DFT-PBEsol predicts that the (100) surface of TaRuCo2 [I4/mmm] (3.7 Å film) has a surface energy of 3.06 J/m2.
EAM (force field) predicts that a Cu$_{5}$Ni(010) slab [Amm2] (film thickness 3.8 Å) has a surface energy of 2.39 J/m2.
DFT-HSE06 predicts that a Zn$_{2}$PtCo(110) slab [Fm$\bar{3}$m] (film thickness 6.2 Å) (remark: doubtful: it includes the strain energy of another functional's geometry) has a surface energy of 0.26 J/m2.
DFT (LDA) predicts that the (010) surface of Sc2V2O7 [C2/m] (13.3 Å film) (remark: doubtful: it includes the strain energy of another functional's geometry) has a surface energy of 1.53 J/m2.